Calculated properties

At the r2SCAN meta-GGA level, Ca2NiAl3 (P63/mmc) shows a real dielectric function ε1(633 nm) of -3.1 and an imaginary relative permittivity (2nk) at 633 nm of 21.